- Ru(0001) (clean surface), inhibitor layer of butanoic acid (bound by nPrCOOH → C4H7O2* + ½ H2), inhibitor coverage 0.6 nm⁻² (molecules), 1.57 nm² cell: r2SCAN+rVV10 average length of the O–Ru bonds anchoring the molecules to the surface 2.08 Å, average Bader charge on each molecule's largest adsorbed fragment -0.60 e, shift in the slab cell's dipole moment on inhibitor coverage, relative to the uninhibited surface (positive end towards vacuum counted as positive) 0.45 e Å